tetragonal Be2CuAlS4 (I-42m) by DFT (r2SCAN) → electron effective mass m* 0.43 m0
orthorhombic MgGe2S2Se (Immm) by DFT (LDA) (remark: doubtful) → electron effective mass m* 0.17 m0